First-principles data

clean Cu(111), H2O adsorbed on a full inhibitor layer of iodoethane (bound by EtI → C2H5* + I*; 2.7 per nm²), simulation cell cross-section 1.48 nm² | r²SCAN+rVV10 | d$_{min}$(O_molecule–Cu_surface) 2.18 Å | net Bader charge on the adsorbed molecule 0.01 e